Computed values

We ran GGA-PBE on Ca2FeH6 in Fm-3m and found that its density is 2.718 g/cm³, its mean distance to the nearest neighbour is 1.803 Å, its lattice constant a is 7.028 Å and its mean distance from the Ca site to its 12 nearest neighbours is 2.489 Å.
We ran r²SCAN on Pb2SiC in Cm and found that its mean distance from the Pb site to its first shell of neighbours is 2.978 Å.
When Ge3Hf3N8 in P-6 is calculated with GGA-PBEsol, the electron effective mass is 0.32 electron masses.
When HfWO4 in Pmn21 is calculated with GGA-PBEsol, the density of states within about 0.4 eV of the Fermi level is 0.349 states/eV per atom.
When FePdNi in Imm2 (ε_[010] = -3%, uniaxial) is calculated with EAM (force field), the energy relative to the unstrained cell is 1.278 meV/atom and the uniaxial stress, positive in tension is -0.890 GPa.
We ran r²SCAN on a sheet of PdTe2 and found that its lattice constant a is 6.082 Å, its lattice constant b is 6.400 Å, its mean distance to the nearest neighbour is 2.607 Å, its height between the outermost atoms is 1.700 Å, its shortest distance from Te to its first shell of neighbours is 2.607 Å and its longest distance from Te to its first shell of neighbours is 2.781 Å.
When Ta6CAsN4 in Pm (ε_[100] = +2%, uniaxial) is calculated with GGA-PBE, the volume is 13.1 Å³ per atom.
We ran GGA-PBE on CaPbTi2O6 in Pmm2 (using the SrPbTi2O6 cell parameters) and found that its computed band gap is 2.34 eV.